First-principles data

## PtGe2 (Fm-3m), (110) surface, 10.6 Å film
r2SCAN results
work function: 4.78 eV

## monoclinic PtPd3Se8 (C2/m), 2D slab, 1 layer
HSE06+D3(BJ) results
remark: doubtful: this k-mesh is coarse for a metal
electron affinity: 4.73 eV